Computed values

DD-PBE0 on HSE06 geometries run on diamond cubic Si (Fd-3m), interstitial vanadium (V, which isn't a vacancy), charge +1, spin 2, about D2d symmetry, nucleus: Si with 4 Si at 2.33 to 2.35 Å, 4.81 Å from the atom with the most spin, mean of 4 alike (remark: the ground state is unsure) finished: net spin on the atom (in its Voronoi cell) = 0.019 electrons
DD-PBE0 on HSE06 geometries run on 4H-SiC (P6_3mc, #186), N_{i}-N_{i} pair, 4H polytype, charge +1, spin 1/2, about C1 symmetry, nucleus: Si with 2 N at 1.67 to 1.73 Å and 3 C at 1.79 to 2.24 Å, 1.67 Å from the atom with the most spin (remark: this charge is never the stable one) finished: net spin on the atom (in its Voronoi cell) = 0.009 electrons